Crystal	Symmetry	Case	Functional	Remark	Result
monoclinic hafnium oxide	P2<sub>1</sub>/c	C<sub>O</sub>-N<sub>O</sub> pair, global-minimum configuration found for each charge state	hybrid DFT (HSE06)	the supercell may bias an open shell's anisotropy; not checked against measurements	strain derivative of the defect formation energy, dE_f/dε, for biaxial tension in the (001) plane, q = +2, E<sub>F</sub> at the VBM -38 meV/%; strain derivative of the defect formation energy under uniaxial tension along [100], charge state +2, Fermi level at the VBM -3 meV/%
β-silicon nitride	-	C<sub>i</sub>, global-minimum configuration found for each charge state	DD-r2SCAN	the supercell may bias an open shell's anisotropy; not checked against measurements	dE_f/dε for biaxial strain in the (001) plane, tension positive, q = 0 -134 meV/%; strain sensitivity of the defect formation energy under [100] uniaxial tensile stress, signed minimum over orientations (q = 0) -98 meV/%; maximum ∂E<sub>form</sub>/∂ε over orientations, uniaxial tension along [100] with lateral relaxation, charge state 0 23 meV/%